Compound, Symmetry, Functional, Average volume per atom [Å3/atom]
ordered In0.5GaAl0.5O3, Cm, MACE-MPA-0+D3(BJ) (machine-learned potential), 11.2